DFT results

PBEsol gives In_6 cluster supported on a MoTe2 monolayer (no reaction with the surface) (remark: the same calculation in r2SCAN+rVV10 missed its lab check) an energy of the non-flat (heaped or upright) geometry referenced to the flat-lying geometry of -0.14 eV.
RPBE gives a single Co adatom on Ru-substituted Ta(110) (Ru in 1/4 of the top layer) (remark: the same calculation in r2SCAN+rVV10 missed its lab check on metal adatoms; the added element's arrangement is assumed) an energy change on adsorbing an isolated atom on the surface (negative if bound) of -4.001 eV.